DFT results

According to r2SCAN+rVV10, a 3-atom Ti cluster on monolayer 1T-PtSe2 (lowest form found, including any reaction with the surface) (remark: an atom lies within the surface; it reacts with the surface, and a lower structure may well be missing) has a min. d(Ti–Ti), intracluster of 2.96 Å, a nearest-neighbour distance to surface Se of 2.41 Å, a Bader net charge on the supported cluster (positive = electron-deficient) of 4.81 e, a net Hirshfeld spin moment of the cluster of 1.4 μ_B and an adhesion energy of the cluster to the support, without cluster relaxation energy (positive = attractive) of 16.56 eV.
According to r2SCAN+rVV10, an adsorbed titanium cluster of 3 atoms on clean monoclinic HfO2(-111) (lowest flat-lying form) has a min. d(Ti–Ti), intracluster of 2.52 Å, a nearest-neighbour distance to surface O of 1.98 Å, a Bader net charge on the supported cluster (positive = electron-deficient) of 1.46 e, a net Hirshfeld spin moment of the cluster of 1.9 μ_B and an adhesion energy of the cluster to the support, without cluster relaxation energy (positive = attractive) of 7.29 eV.